{"compound": "an N vacancy near the interface of Si3N4 on Si(001)", "system": "3.3 Å into the amorphous Si3N4 from interface 2, at a site bonded to 3 Si", "method": "HISS", "remark": "one site in one model; the same calculation in HSE06 missed its lab check", "energy of the 0/-1 charge transition level above the valence-band maximum of silicon [eV]": 0.23}